Relaxed structures from a DFT study of interstitial C near the interface of nitrided SiO2 on the polar faces of 4H-SiC

They can include metastable forms and reference structures, such as a clean host or a free molecule. Learned potentials proposed many of the starting structures, and made any amorphous part.

A periodic cell (C84H3N13O62Si122, charge +1, net moment 1 μB), relaxed in r2SCAN:
284
Lattice="11.0972 0 0 -0.4268 11.089 0 -0.4669 -0.38 26.8402" pbc="T T T"
C 7.992 0.679 0.552
C 2.035 2.056 0.712
C 3.299 7.273 0.697
C 0.211 7.938 0.686
C 10.132 2.932 0.807
C 6.36 6.501 0.761
N 5.012 1.356 0.934
C 1.224 5.048 0.865
N 8.38 8.763 0.9
N 5.417 9.541 0.872
N 2.458 10.239 0.944
N 10.549 10.96 0.901
N 7.098 3.571 1.048
N 4.211 4.274 0.979
N 9.265 5.814 1.052
Si 9.734 1.122 1.314
Si 5.035 7.835 1.286
Si 2.002 8.542 1.331
Si 10.057 9.28 1.306
Si 7.111 9.993 1.266
Si 1.584 0.317 1.358
Si 6.685 1.86 1.373
Si 3.764 2.57 1.368
Si 0.77 3.323 1.43
Si 2.95 5.503 1.433
Si 8.075 7.065 1.431
Si 4.144 10.738 1.368
Si 8.791 4.114 1.459
Si 5.846 4.736 1.478
Si -0.134 6.243 1.477
C 1.585 0.369 3.249
C 9.69 1.121 3.219
C 5 7.761 3.202
C 1.998 8.485 3.229
C 10.133 9.228 3.216
C 7.136 10.015 3.193
C 6.716 1.836 3.262
C 3.721 2.579 3.263
C 0.754 3.323 3.297
C 8.841 4.075 3.32
C 5.863 4.82 3.326
C 2.89 5.551 3.299
C -0.109 6.277 3.327
C 7.984 7.043 3.296
C 4.149 10.719 3.255
Si 6.281 0.121 3.892
Si 3.293 0.856 3.896
Si 0.308 1.593 3.889
Si 8.416 2.336 3.903
Si 5.431 3.069 3.912
Si 2.461 3.817 3.919
Si 10.56 4.549 3.934
Si 7.569 5.315 3.941
Si 4.585 6.057 3.919
Si 1.601 6.778 3.915
Si 9.703 7.53 3.915
Si 6.702 8.288 3.872
Si 3.715 8.994 3.869
Si 0.73 9.73 3.877
Si 8.845 10.476 3.854
C 6.282 0.125 5.789
C 3.297 0.863 5.79
C 0.307 1.597 5.78
C 8.419 2.34 5.793
C 5.439 3.083 5.797
C 2.455 3.824 5.801
C 10.557 4.56 5.81
C 7.565 5.314 5.816
C 4.586 6.054 5.802
C 1.595 6.782 5.803
C 9.695 7.527 5.799
C 6.701 8.272 5.778
C 3.717 8.993 5.777
C 0.734 9.727 5.775
C 8.843 10.47 5.759
Si 1.588 0.361 6.402
Si 9.699 1.099 6.4
Si 6.715 1.848 6.424
Si 3.733 2.589 6.417
Si 0.744 3.324 6.413
Si 8.843 4.072 6.416
Si 5.858 4.814 6.43
Si 2.882 5.553 6.422
Si -0.119 6.294 6.417
Si 7.986 7.042 6.427
Si 5 7.776 6.425
Si 2.014 8.505 6.427
Si 10.125 9.25 6.416
Si 7.136 9.989 6.414
Si 4.146 10.719 6.418
C 1.59 0.359 8.282
C 9.696 1.098 8.278
C 6.712 1.856 8.311
C 3.739 2.597 8.294
C 0.742 3.33 8.293
C 8.834 4.083 8.287
C 5.854 4.815 8.316
C 2.884 5.556 8.299
C -0.127 6.303 8.293
C 7.988 7.04 8.317
C 4.998 7.772 8.315
C 2.011 8.506 8.324
C 10.125 9.255 8.309
C 7.134 9.989 8.306
C 4.145 10.721 8.314
Si -0.109 -0.112 8.941
Si 7.994 0.622 8.942
Si 5.004 1.359 8.946
Si 2.042 2.072 8.894
Si 10.102 2.83 8.874
Si 7.139 3.586 8.944
Si 1.171 5.088 8.897
Si 9.275 5.799 8.941
Si 8.419 8.767 8.948
Si 4.151 4.321 8.955
Si 6.279 6.541 8.952
Si 3.294 7.274 8.963
Si 0.299 8.016 8.959
Si 5.427 9.489 8.954
Si 2.437 10.229 8.961
C 10.09 2.834 10.723
C -0.104 -0.099 10.844
C 7.993 0.631 10.837
C 4.997 1.365 10.838
C 2.049 2.066 10.754
C 7.143 3.596 10.836
C 1.169 5.106 10.758
C 9.276 5.8 10.841
C 6.279 6.544 10.845
C 8.419 8.778 10.839
C 4.151 4.327 10.861
C 3.284 7.27 10.868
C 0.283 8.016 10.866
C 5.419 9.483 10.852
C 2.428 10.228 10.87
Si 0.736 3.334 11.163
Si 9.713 1.143 11.449
Si 8.87 4.065 11.45
Si 7.993 7.048 11.448
Si 1.593 0.395 11.513
Si 6.703 1.873 11.452
Si 3.708 2.6 11.473
Si 5.869 4.822 11.489
Si 2.848 5.54 11.5
Si -0.118 6.276 11.501
Si 4.99 7.752 11.504
Si 1.988 8.496 11.498
Si 10.121 9.281 11.488
Si 7.124 9.999 11.467
Si 4.144 10.727 11.473
C 0.738 3.33 12.886
C 9.73 1.172 13.345
C 6.688 1.885 13.318
C 8.002 7.059 13.31
C 3.693 2.613 13.378
C 8.906 4.052 13.366
C 5.909 4.833 13.399
C 2.829 5.505 13.433
C 4.973 7.725 13.422
C 1.972 8.488 13.378
C 10.116 9.315 13.395
C 7.115 10.01 13.352
C 4.142 10.714 13.359
C 1.596 0.418 13.498
C -0.123 6.254 13.451
Si 0.362 1.84 13.913
Si 8.41 2.362 13.937
Si 2.218 3.739 13.903
Si -0.369 4.386 13.917
Si 7.666 5.333 13.937
Si 3.688 8.987 13.94
Si 6.259 0.162 13.959
Si 3.337 0.89 14.016
Si 5.427 3.131 14.001
Si 9.68 7.586 13.968
Si 6.703 8.265 13.986
Si 8.807 10.557 13.962
Si 4.555 5.966 14.063
Si 1.573 6.738 14.092
Si 0.721 9.747 14.082
C 0.741 3.301 15.208
O 7.955 5.455 15.55
H 6.713 8.257 15.466
O 3.64 0.972 15.639
O 8.392 2.201 15.575
O 3.493 8.952 15.561
O 8.555 10.748 15.596
N 6.305 0.414 15.7
O 4.55 5.686 15.701
N 9.508 7.782 15.676
N 5.38 3.109 15.759
N 0.74 9.436 15.828
N 1.643 6.806 15.866
Si 7.925 0.766 16.211
Si 5.06 1.468 16.301
H 0.726 3.276 16.297
Si 2.14 8.449 16.306
Si 8.99 6.326 16.442
Si 5.012 4.504 16.739
O 10.365 5.452 16.702
Si -0.62 8.782 16.707
Si 0.621 6.263 17.177
O 6.119 5.191 17.715
O 0.04 7.692 17.727
O 7.908 0.903 17.788
O 3.914 3.937 17.831
O 8.224 6.784 17.758
O 2.603 8.44 17.831
O 9.748 9.689 17.829
O 4.902 1.516 17.914
Si 6.866 6.374 18.52
O 1.182 5.665 18.597
Si 3.992 2.593 18.747
O 5.955 7.707 18.681
O 0.284 0.651 18.806
O 2.507 2.005 18.965
Si 10.005 10.481 19.21
Si 7.619 0.414 19.293
O 6.022 10.372 19.332
Si 2.475 8.871 19.368
O 2.082 10.438 19.386
Si 1.717 0.753 19.563
Si 5.538 8.863 19.739
O 9.004 -0.22 19.787
O 7.417 5.84 19.936
O 10.137 6.227 20.049
Si 0.678 6.394 19.999
O 3.952 8.79 20.01
O 1.435 7.849 20.092
O 7.413 1.759 20.165
O 4.643 2.799 20.201
O -0.385 9.815 20.549
Si 8.806 5.558 20.716
O 8.9 3.935 20.878
O 6.249 8.477 21.136
O 1.394 0.885 21.161
Si 7.904 2.747 21.364
O 1.149 5.666 21.374
Si 5.11 2.596 21.728
Si 0.19 10.69 21.812
O 6.514 3.386 21.937
O 7.537 10.546 22.118
O 5.416 1.061 22.164
O 8.631 6.229 22.169
O 8.663 1.904 22.529
Si 6.62 9.276 22.473
O 3.909 3.067 22.691
O 10.502 0.058 22.755
O 1.243 9.926 22.784
Si 8.956 0.378 22.99
Si 1.235 5.771 22.974
O 5.312 9.806 23.254
Si 7.763 6.725 23.405
O 7.453 8.295 23.412
Si 5.268 0.228 23.544
O 1.752 4.341 23.498
O 6.35 5.915 23.456
O 2.294 6.897 23.451
O -0.144 6.118 23.727
O 3.713 0.196 23.906
Si 3.124 3.655 23.956
Si 1.994 10.368 24.154
O 8.612 0.008 24.551
O 4.154 4.752 24.575
Si 5.213 5.957 24.582
O 4.529 7.416 24.627
O 6.128 0.858 24.791
O 8.597 6.564 24.768
Si 2.917 7.539 24.784
O 2.446 9.05 24.954
O 1.475 0.167 25.108
O 2.648 2.573 25.065
Si 10.081 6.058 25.085
O -0.052 2.208 25.215
O 8.266 2.343 25.37
Si 7.596 0.846 25.509
O 9.928 4.489 25.488
Si 1.421 1.683 25.673
Si 9.716 2.92 25.827
O 6.978 4.811 25.934
O 2.556 6.675 26.121
O -0.314 7.139 26.116
C 6.141 5.659 26.201
H 0.793 4.681 26.614

A periodic cell (C84H3N13O62Si122, charge +1, net moment 1 μB), relaxed in r2SCAN:
284
Lattice="11.0972 0 0 -0.4268 11.089 0 -0.4669 -0.38 26.8402" pbc="T T T"
C 7.989 0.707 0.563
C 2.04 2.071 0.706
C 3.343 7.291 0.721
C 0.199 7.951 0.669
C 10.134 2.944 0.82
N 5.015 1.389 0.934
C 1.228 5.073 0.868
C 6.342 6.577 0.905
N 8.387 8.805 0.914
N 5.417 9.577 0.901
N 2.463 10.261 0.941
N 10.554 10.985 0.908
N 7.104 3.624 0.994
N 4.209 4.302 0.974
N 9.239 5.847 1.022
Si 9.735 1.143 1.332
Si 2.007 8.56 1.312
Si 10.067 9.31 1.313
Si 7.116 10.031 1.291
Si 1.589 0.338 1.371
Si 6.689 1.906 1.372
Si 3.764 2.596 1.37
Si 0.775 3.342 1.432
Si 2.953 5.527 1.45
Si 5.014 7.924 1.41
Si 4.141 10.779 1.384
Si 8.789 4.143 1.46
Si 5.842 4.748 1.485
Si -0.145 6.261 1.474
Si 8.11 7.132 1.483
C 9.692 1.143 3.229
C 2.003 8.504 3.22
C 10.138 9.25 3.221
C 7.139 10.042 3.209
C 1.589 0.392 3.255
C 6.718 1.87 3.257
C 3.721 2.607 3.264
C 0.757 3.345 3.297
C 8.841 4.101 3.316
C 5.863 4.844 3.328
C 2.893 5.575 3.308
C -0.11 6.299 3.322
C 7.992 7.074 3.321
C 4.999 7.801 3.269
C 4.149 10.749 3.265
Si 6.284 0.155 3.902
Si 3.294 0.886 3.908
Si 0.31 1.616 3.898
Si 8.417 2.363 3.91
Si 5.432 3.095 3.922
Si 2.461 3.839 3.929
Si 10.561 4.572 3.938
Si 4.585 6.075 3.942
Si 1.601 6.799 3.92
Si 9.713 7.553 3.935
Si 6.713 8.322 3.911
Si 3.705 9.031 3.9
Si 0.735 9.751 3.882
Si 8.85 10.5 3.869
Si 7.57 5.336 3.953
C 6.284 0.148 5.796
C 3.299 0.887 5.796
C 0.309 1.618 5.785
C 8.421 2.362 5.796
C 5.44 3.104 5.802
C 2.456 3.845 5.807
C 10.559 4.58 5.811
C 7.566 5.335 5.821
C 4.588 6.073 5.814
C 1.597 6.803 5.806
C 9.7 7.548 5.81
C 6.706 8.296 5.799
C 3.714 9.019 5.794
C 0.738 9.746 5.777
C 8.847 10.49 5.768
Si 1.59 0.381 6.41
Si 9.7 1.121 6.41
Si 6.716 1.87 6.434
Si 3.734 2.611 6.427
Si 0.745 3.345 6.423
Si 8.845 4.093 6.425
Si 5.861 4.833 6.443
Si 2.882 5.573 6.433
Si -0.116 6.313 6.428
Si 7.991 7.06 6.442
Si 5.001 7.797 6.44
Si 2.013 8.524 6.44
Si 10.129 9.27 6.428
Si 7.139 10.013 6.429
Si 4.148 10.744 6.432
C 1.592 0.375 8.286
C 9.699 1.115 8.284
C 6.716 1.873 8.317
C 3.741 2.613 8.3
C 0.744 3.346 8.297
C 8.837 4.098 8.291
C 5.857 4.831 8.323
C 2.885 5.572 8.305
C -0.124 6.318 8.299
C 7.991 7.055 8.326
C 5 7.788 8.322
C 2.013 8.521 8.331
C 10.129 9.271 8.315
C 7.137 10.006 8.315
C 4.148 10.738 8.321
Si -0.108 -0.095 8.948
Si 7.996 0.64 8.95
Si 2.042 2.089 8.9
Si 10.102 2.847 8.882
Si 1.171 5.104 8.905
Si 9.277 5.814 8.949
Si 5.006 1.377 8.952
Si 7.141 3.603 8.951
Si 4.152 4.337 8.961
Si 6.281 6.557 8.96
Si 3.295 7.29 8.97
Si 0.3 8.031 8.966
Si 8.422 8.783 8.955
Si 5.429 9.506 8.961
Si 2.437 10.246 8.966
C 10.094 2.844 10.729
C -0.102 -0.088 10.85
C 7.998 0.642 10.843
C 5.001 1.376 10.842
C 2.051 2.077 10.757
C 7.147 3.606 10.841
C 1.172 5.114 10.762
C 9.279 5.809 10.846
C 8.424 8.787 10.845
C 4.155 4.337 10.863
C 6.283 6.554 10.85
C 3.287 7.28 10.872
C 0.287 8.027 10.87
C 5.424 9.493 10.855
C 2.431 10.239 10.872
Si 0.74 3.343 11.168
Si 1.596 0.403 11.513
Si 9.717 1.152 11.454
Si 6.709 1.881 11.454
Si 3.712 2.61 11.471
Si 8.874 4.072 11.456
Si 5.873 4.83 11.49
Si 2.853 5.548 11.499
Si -0.114 6.285 11.502
Si 7.998 7.056 11.452
Si 4.994 7.76 11.506
Si 1.993 8.506 11.498
Si 10.126 9.29 11.492
Si 7.13 10.007 11.469
Si 4.149 10.735 11.47
C 0.74 3.336 12.891
C 6.694 1.89 13.319
C 8.005 7.064 13.315
C 9.733 1.178 13.353
C 3.695 2.619 13.376
C 8.908 4.058 13.375
C 5.91 4.838 13.402
C 2.832 5.51 13.43
C 4.976 7.73 13.425
C 1.976 8.496 13.379
C 10.12 9.32 13.4
C 7.121 10.014 13.353
C 4.146 10.719 13.354
C 1.597 0.423 13.498
C -0.121 6.261 13.452
Si 6.266 0.163 13.949
Si 0.367 1.847 13.916
Si 8.413 2.365 13.945
Si 2.222 3.744 13.902
Si -0.366 4.391 13.919
Si 7.666 5.338 13.938
Si 3.693 8.993 13.937
Si 3.338 0.893 14.001
Si 5.43 3.132 13.995
Si 9.684 7.59 13.971
Si 6.706 8.27 13.986
Si 8.813 10.561 13.966
Si 4.556 5.968 14.061
Si 1.577 6.743 14.079
Si 0.726 9.752 14.083
C 0.748 3.309 15.212
H 6.716 8.264 15.467
O 3.635 0.965 15.623
O 8.39 2.196 15.586
O 7.942 5.462 15.555
O 3.498 8.956 15.561
O 8.562 10.745 15.604
N 6.31 0.402 15.691
O 4.541 5.674 15.7
N 9.507 7.786 15.683
N 5.382 3.097 15.755
N 0.746 9.437 15.833
N 1.646 6.806 15.852
Si 7.924 0.758 16.212
Si 5.059 1.45 16.275
H 0.735 3.283 16.302
Si 2.147 8.445 16.299
Si 8.98 6.332 16.442
Si 5.001 4.487 16.73
O 10.355 5.453 16.695
Si -0.611 8.779 16.71
Si 0.624 6.253 17.148
O 6.093 5.182 17.721
O 0.051 7.678 17.722
O 7.897 0.877 17.795
O 3.902 3.901 17.816
O 8.201 6.785 17.757
O 2.621 8.416 17.825
O 9.767 9.677 17.849
O 4.878 1.463 17.882
Si 6.845 6.364 18.518
O 1.208 5.645 18.558
Si 3.977 2.543 18.706
O 5.934 7.692 18.713
O 0.247 0.653 18.865
O 2.49 1.979 18.973
Si 9.99 10.458 19.239
Si 7.603 0.385 19.297
Si 2.461 8.847 19.357
O 2.046 10.409 19.364
O 5.996 10.354 19.352
Si 1.701 0.728 19.58
O 8.973 -0.274 19.801
Si 5.514 8.849 19.767
O 7.4 5.819 19.932
O 10.128 6.136 19.934
Si 0.664 6.367 19.943
O 3.925 8.778 20.034
O 4.689 2.706 20.135
O 1.414 7.822 20.072
O 7.405 1.725 20.181
O -0.402 9.793 20.584
Si 8.808 5.536 20.672
O 8.817 3.924 20.948
O 1.422 0.837 21.189
O 6.218 8.466 21.174
O 1.088 5.657 21.343
Si 7.843 2.706 21.402
Si 5.049 2.421 21.667
Si 0.194 10.658 21.842
O 6.412 3.257 21.99
O 5.414 0.903 22.128
O 8.757 6.318 22.084
O 7.565 10.486 22.169
O 3.705 2.752 22.505
Si 6.634 9.227 22.518
O 8.632 1.871 22.554
O 10.516 0.058 22.785
O 1.235 9.874 22.818
Si 1.156 5.69 22.942
Si 8.964 0.355 23.021
O 6.425 5.809 23.114
Si 7.809 6.666 23.308
O 1.613 4.201 23.362
O 7.465 8.219 23.439
O 5.356 9.737 23.36
O 2.239 6.761 23.479
Si 5.28 0.162 23.564
Si 2.984 3.469 23.737
O -0.196 6.066 23.728
O 3.728 0.135 23.932
O 4.098 4.595 24.108
Si 5.198 5.725 24.112
Si 2.021 10.289 24.177
O 4.573 7.186 24.357
O 8.622 0.013 24.589
O 8.511 6.352 24.726
Si 2.994 7.424 24.726
O 6.131 0.866 24.777
O 2.553 8.947 24.906
O 2.589 2.511 24.98
Si 10.041 6.001 25.091
O 1.507 0.075 25.157
O -0.086 2.102 25.22
O 8.244 2.365 25.381
Si 7.588 0.857 25.521
O 9.976 4.436 25.513
O 5.957 5.255 25.578
Si 1.407 1.614 25.668
Si 9.721 2.876 25.841
O 2.781 6.631 26.135
O -0.372 7.13 26.092
C 6.019 6.209 26.382
H 0.806 4.698 26.618

A periodic cell (C84H3N13O62Si122, charge +1, net moment 1 μB), relaxed in r2SCAN:
284
Lattice="11.0972 0 0 -0.4268 11.089 0 -0.4669 -0.38 26.8402" pbc="T T T"
C 6.264 5.855 0.15
C 8.002 0.696 0.554
C 2.019 2.05 0.708
C 6.439 7.099 0.654
C 3.327 7.291 0.728
C 0.209 7.957 0.687
C 10.138 2.949 0.804
N 4.999 1.386 0.943
C 1.22 5.07 0.866
N 8.446 8.88 0.905
N 5.399 9.663 0.904
N 10.568 11.001 0.911
N 7.13 3.503 1.004
N 4.137 4.227 0.97
N 9.229 5.849 1
N 2.453 10.259 0.956
Si 9.74 1.149 1.325
Si 2.001 8.56 1.343
Si 10.1 9.341 1.32
Si 7.126 10.056 1.28
Si 1.584 0.337 1.382
Si 6.696 1.836 1.382
Si 3.719 2.552 1.38
Si 0.771 3.339 1.43
Si 8.792 4.125 1.45
Si 5.795 4.542 1.425
Si 8.159 7.209 1.418
Si 4.987 8.018 1.369
Si 4.122 10.802 1.398
Si 2.941 5.517 1.451
Si -0.151 6.26 1.469
C 9.689 1.146 3.223
C 5.86 4.851 3.248
C 4.989 7.814 3.237
C 1.994 8.507 3.238
C 10.143 9.258 3.226
C 7.136 10.045 3.2
C 1.584 0.391 3.266
C 6.71 1.849 3.264
C 3.708 2.594 3.271
C 0.751 3.344 3.295
C 8.837 4.098 3.302
C 2.886 5.57 3.303
C -0.116 6.297 3.316
C 7.986 7.085 3.268
C 4.135 10.751 3.279
Si 6.274 0.144 3.911
Si 3.285 0.88 3.924
Si 0.305 1.617 3.9
Si 8.41 2.359 3.904
Si 5.425 3.088 3.906
Si 2.454 3.836 3.929
Si 10.555 4.571 3.932
Si 7.566 5.345 3.904
Si 4.583 6.082 3.9
Si 1.594 6.797 3.92
Si 9.708 7.557 3.919
Si 6.707 8.323 3.884
Si 3.697 9.032 3.903
Si 0.731 9.753 3.897
Si 8.847 10.502 3.866
C 6.279 0.145 5.8
C 3.293 0.885 5.806
C 0.305 1.619 5.786
C 8.416 2.362 5.789
C 5.437 3.109 5.786
C 2.451 3.845 5.804
C 10.553 4.58 5.804
C 7.559 5.338 5.785
C 4.588 6.073 5.784
C 1.592 6.801 5.803
C 9.693 7.548 5.796
C 6.703 8.295 5.779
C 3.711 9.017 5.794
C 0.734 9.748 5.786
C 8.842 10.492 5.764
Si 1.584 0.382 6.417
Si 9.695 1.122 6.407
Si 6.712 1.871 6.426
Si 3.731 2.613 6.424
Si 0.739 3.346 6.42
Si 8.836 4.097 6.41
Si 5.858 4.838 6.424
Si 2.882 5.574 6.421
Si -0.123 6.313 6.421
Si 7.984 7.06 6.425
Si 5 7.794 6.427
Si 2.009 8.523 6.441
Si 10.123 9.27 6.424
Si 7.136 10.01 6.424
Si 4.144 10.741 6.436
C 1.588 0.376 8.289
C 9.694 1.115 8.28
C 6.711 1.874 8.31
C 3.739 2.615 8.295
C 0.741 3.348 8.294
C 8.831 4.101 8.279
C 5.855 4.833 8.308
C 2.885 5.574 8.296
C -0.128 6.319 8.292
C 7.987 7.054 8.312
C 4.999 7.786 8.312
C 2.01 8.521 8.33
C 10.124 9.27 8.312
C 7.133 10.004 8.309
C 4.144 10.737 8.322
Si -0.113 -0.095 8.946
Si 7.992 0.64 8.944
Si 5.003 1.378 8.95
Si 2.039 2.091 8.898
Si 10.098 2.85 8.876
Si 7.137 3.604 8.943
Si 1.17 5.106 8.898
Si 9.273 5.814 8.941
Si 8.418 8.781 8.95
Si 4.151 4.339 8.954
Si 6.279 6.556 8.951
Si 3.294 7.289 8.966
Si 0.296 8.031 8.963
Si 5.426 9.504 8.957
Si 2.434 10.246 8.967
C 10.091 2.846 10.723
C -0.105 -0.088 10.847
C 7.994 0.643 10.837
C 4.999 1.377 10.839
C 2.05 2.079 10.755
C 7.144 3.607 10.834
C 1.171 5.116 10.757
C 9.277 5.81 10.84
C 6.282 6.554 10.844
C 8.421 8.787 10.839
C 4.154 4.339 10.858
C 3.286 7.28 10.868
C 0.285 8.027 10.867
C 5.421 9.492 10.852
C 2.428 10.239 10.871
Si 0.738 3.345 11.163
Si 9.714 1.154 11.449
Si 7.996 7.056 11.448
Si 1.594 0.404 11.511
Si 6.707 1.882 11.45
Si 3.711 2.611 11.469
Si 8.871 4.073 11.45
Si 5.872 4.831 11.487
Si 2.852 5.55 11.497
Si -0.115 6.285 11.499
Si 4.993 7.76 11.503
Si 1.991 8.506 11.496
Si 10.124 9.29 11.489
Si 7.127 10.007 11.464
Si 4.147 10.735 11.469
C 0.739 3.337 12.887
C 9.732 1.179 13.347
C 6.692 1.891 13.316
C 8.005 7.066 13.312
C 7.12 10.015 13.349
C 3.695 2.62 13.375
C 8.907 4.058 13.37
C 5.91 4.839 13.399
C 2.832 5.511 13.43
C 4.976 7.73 13.422
C 1.976 8.495 13.377
C 10.12 9.32 13.397
C 4.145 10.72 13.354
C 1.596 0.424 13.497
C -0.122 6.262 13.45
Si 6.265 0.165 13.95
Si 0.365 1.848 13.911
Si 8.412 2.366 13.941
Si 2.22 3.744 13.899
Si -0.368 4.392 13.915
Si 7.667 5.339 13.937
Si 3.693 8.993 13.935
Si 3.338 0.894 14.003
Si 5.429 3.134 13.995
Si 9.683 7.592 13.97
Si 6.705 8.271 13.983
Si 8.812 10.561 13.96
Si 4.557 5.969 14.063
Si 1.576 6.743 14.083
Si 0.726 9.752 14.081
C 0.745 3.309 15.208
H 6.716 8.266 15.464
O 3.638 0.968 15.626
O 8.392 2.196 15.582
O 7.951 5.463 15.552
O 3.5 8.955 15.558
O 8.563 10.744 15.597
N 6.31 0.406 15.692
O 4.552 5.678 15.702
N 9.51 7.787 15.683
N 5.383 3.101 15.755
N 0.749 9.437 15.83
N 1.646 6.806 15.858
Si 7.928 0.757 16.209
Si 5.06 1.456 16.282
H 0.732 3.283 16.297
Si 2.149 8.446 16.299
Si 8.988 6.331 16.444
Si 5.011 4.491 16.735
O 10.362 5.454 16.701
Si -0.609 8.783 16.71
Si 0.626 6.258 17.163
O 6.112 5.175 17.724
O 0.049 7.685 17.726
O 7.912 0.868 17.791
O 3.912 3.911 17.824
O 8.217 6.778 17.765
O 2.622 8.419 17.824
O 9.779 9.693 17.846
O 4.888 1.478 17.892
Si 6.863 6.354 18.528
O 1.199 5.656 18.581
Si 3.989 2.558 18.724
O 5.946 7.678 18.713
O 0.26 0.663 18.88
O 2.503 1.989 18.987
Si 10.005 10.463 19.243
Si 7.617 0.376 19.293
O 6.013 10.342 19.345
Si 2.472 8.856 19.355
O 2.063 10.419 19.358
Si 1.717 0.735 19.591
O 8.987 -0.277 19.806
Si 5.527 8.839 19.763
O 7.421 5.816 19.944
O 10.144 6.165 20.012
Si 0.681 6.381 19.976
O 3.938 8.78 20.027
O 1.424 7.841 20.077
O 7.414 1.717 20.172
O 4.688 2.732 20.159
O -0.385 9.792 20.584
Si 8.817 5.521 20.705
O 8.864 3.9 20.913
O 1.445 0.828 21.203
O 6.226 8.453 21.169
Si 7.88 2.695 21.384
O 1.149 5.685 21.369
Si 5.086 2.471 21.688
Si 0.215 10.646 21.848
O 6.469 3.285 21.972
O 5.433 0.943 22.134
O 8.705 6.225 22.153
O 7.583 10.456 22.18
O 8.657 1.849 22.536
Si 6.634 9.208 22.519
O 3.792 2.855 22.575
O 10.534 0.037 22.793
O 1.254 9.855 22.823
Si 8.982 0.337 23.019
Si 1.242 5.734 22.968
O 6.421 5.746 23.346
O 5.346 9.742 23.336
O 1.661 4.241 23.408
Si 7.793 6.631 23.389
O 7.433 8.185 23.448
O 2.376 6.776 23.481
Si 5.288 0.174 23.552
Si 3.026 3.509 23.817
O -0.109 6.141 23.751
O 3.731 0.158 23.909
Si 2.049 10.284 24.174
O 4.088 4.623 24.319
Si 5.259 5.686 24.424
O 8.635 0.015 24.591
O 4.656 7.16 24.689
O 6.139 0.859 24.777
O 8.568 6.402 24.78
Si 3.042 7.427 24.789
O 2.624 8.965 24.907
O 2.589 2.492 24.998
Si 10.098 6.025 25.095
O 1.523 0.055 25.159
O -0.083 2.083 25.214
O 8.255 2.373 25.368
Si 7.598 0.863 25.513
O 10.019 4.442 25.473
Si 1.405 1.593 25.667
Si 9.735 2.887 25.821
O 6.012 5.063 25.798
O -0.34 7.149 26.116
O 2.613 6.652 26.158
H 0.804 4.693 26.617
